Calculated properties

orthorhombic OsCaS<sub>3</sub> in Pnma by MACE-MPA-0 (machine-learned potential) → heat of formation -0.75 eV/atom
hexagonal PdMnGe in P-62m by MACE-MPA-0 (machine-learned potential) (remark: doubtful: it relaxed to a cell whose proportions differ from the given one's by over 8%) → heat of formation -0.31 eV/atom
ZrGeO4 in I-4m2 by DFT-PBE → heat of formation -2.36 eV/atom
rhombohedral Al<sub>3</sub>Ti<sub>2</sub> in R-3m by DFT-PBEsol → heat of formation -0.17 eV/atom